DFT results

formula, symmetry, method, remark, ω_max(Γ) [cm^-1]
Re2NbZr, P4/mmm, r2SCAN, without LO-TO splitting, 283
InTlSeI6, I-4, r2SCAN, without LO-TO splitting, 172